Computed values

HSE06 gives Se-site N (NSe) (site 3 of 5) in NbSe5Te3W3 in P3m1 (sublattice concentration 1/15) a D(E) averaged from about 0.4 eV below to about 0.4 eV above E_F of 0.264 states/eV per atom. r²SCAN+D3(BJ) predicts that a two-dimensional crystal of Ge2PtS2Te2 in C2/m (3-layer) has an electron affinity (EA) of 5.15 eV.